Calculated properties

pristine W(110), reaction ZrCp(NMe2)3 → C11H22N3Zr* + H* (by C-H scission; ZrCp(NMe2)3 = (cyclopentadienyl)tris(dimethylamido)zirconium) at a full inhibitor layer of butanethiol (bound by BuSH → C4H9S* + ½ H2; 6.1 per nm²), 1.48 nm² cell, gas at 10 Pa
functional: transition-state theory on rev-vdW-DF2//r²SCAN+rVV10
remark: not checked against measurements; from a constrained structure, not a true saddle; with estimated vibrations
Arrhenius activation energy for reaction from the adsorbed state (250 °C): 7.13 eV
log10 of the surface reaction rate constant relative to the adsorbed state, k in s⁻¹, T = 250 °C: -60.8
log10 of the reactive uptake coefficient at 250 °C: -76.6

α-cristobalite SiO2(101) with 4.9 Q³ silanols per nm², reaction O-H* + Hf(MeCp)2Me(OMe) → O-Hf(MeCp)2Me* + MeOH (Hf(MeCp)2Me(OMe) = methoxo(methyl)bis(methylcyclopentadienyl)hafnium), 1.63 nm² cell, gas at 10 Pa
functional: transition-state theory on r²SCAN+rVV10
remark: this method missed its lab check on sticking probabilities
Arrhenius activation energy for reaction from the adsorbed state (250 °C): 0.28 eV
log10(A / s⁻¹) for the reaction from the adsorbed state at 250 °C: 10.8
log10 of the surface reaction rate constant relative to the adsorbed state, k in s⁻¹, T = 250 °C: 8.2
log kb (base 10, backward reaction, s⁻¹) at 250 °C: 4.6
log10 of the reactive uptake coefficient at 250 °C: -1.5

OH-terminated amorphous HfO2 (6.7 OH nm⁻²), reaction Hf(NEtMe)4 → HfC12H32N4(H)* (in which the surface's O-H bond parts, with what it took from the surface in brackets; Hf(NEtMe)4 = tetrakis(ethylmethylamido)hafnium) at a full inhibitor layer of ethanol (bound by EtOH + OH* → C2H5O* + H2O; 5.9 per nm²), less one molecule per cell,, 1.19 nm² cell, gas at 10 Pa
functional: transition-state theory on r²SCAN+rVV10
remark: not checked against measurements; an unconfirmed saddle; crowded by its periodic images; one patch of a glass that a learned potential made; with estimated vibrations
Arrhenius activation energy for reaction from the adsorbed state (250 °C): 0.67 eV
log10(A / s⁻¹) for the reaction from the adsorbed state at 250 °C: 12.0
log10 of the surface reaction rate constant relative to the adsorbed state, k in s⁻¹, T = 250 °C: 5.6
log10 of the forward rate per site in s⁻¹ at 250 °C, ignoring the reverse reaction: -2.8

bare TiN(100), reaction Y(MeCp)3 → C18H20Y* + H* (by C-H scission, on the surface's metal atoms; Y(MeCp)3 = tris(methylcyclopentadienyl)yttrium), 1.16 nm² cell, gas at 10 Pa
functional: transition-state theory on rev-vdW-DF2//r²SCAN+rVV10
remark: this method missed its lab check on sticking probabilities
Arrhenius activation energy for reaction from the adsorbed state (250 °C): 1.00 eV
log10 of the surface reaction rate constant relative to the adsorbed state, k in s⁻¹, T = 250 °C: 3.4
log kb (base 10, backward reaction, s⁻¹) at 250 °C: 3.5
log10 of the reactive uptake coefficient at 250 °C: -6.5

pristine Cu(111), reaction Ru(PhEt)(Et-chd) → Ru(PhEt)* + Et-chd* (Ru(PhEt)(Et-chd) = (1-ethyl-1,4-cyclohexadiene)(ethylbenzene)ruthenium) at a full inhibitor layer of aniline (bound by aniline → C6H6N* + ½ H2; 5.4 per nm²), less one molecule per cell,, 1.48 nm² cell, gas at 10 Pa
functional: transition-state theory on optB88-vdW//r²SCAN+rVV10
remark: not checked against measurements; a surface atom is drawn up, over an unknown barrier; from a constrained structure, not a true saddle; the inhibitors move aside, over an unknown barrier; with estimated vibrations
Arrhenius activation energy for reaction from the adsorbed state (250 °C): 3.06 eV
log10 of the surface reaction rate constant relative to the adsorbed state, k in s⁻¹, T = 250 °C: -13.6
log10 of the reactive uptake coefficient at 250 °C: -25.1

bare Ru(0001), reaction Ru(EtCp)2 → C14H17Ru* + H* (by C-H scission; Ru(EtCp)2 = bis(ethylcyclopentadienyl)ruthenium) at a full inhibitor layer of butyltrihydroxysilane (bound by Si(nBu)(OH)3 → SiC4H11O3* + ½ H2; 5.1 per nm²), 1.57 nm² cell, gas at 10 Pa
functional: transition-state theory on optB88-vdW//r²SCAN+rVV10
remark: not checked against measurements; from a constrained structure, not a true saddle; with estimated vibrations
Arrhenius activation energy for reaction from the adsorbed state (250 °C): 4.96 eV
log10 of the surface reaction rate constant relative to the adsorbed state, k in s⁻¹, T = 250 °C: -35.0
log10 of the reactive uptake coefficient at 250 °C: -45.9